Calculated properties

Compound, Space group, Method, Static dielectric constant
In2SnS5, P1, DFT-PBEsol, 10